Simulation summary

According to GGA-PBEsol, AlScSi [I4/mmm, no. 139] has a resistivity times mean free path, ρλ (in the basal plane) of 14.43 10⁻¹⁶ Ω m², a resistivity times mean free path, ρλ (along c) of 14.48 10⁻¹⁶ Ω m², a Poisson's ratio (Hill average) of 0.269, a longitudinal speed of sound in a polycrystal of 7.343 km/s, a transverse speed of sound in a polycrystal of 4.126 km/s and an elastic Debye temperature of 532.5 K.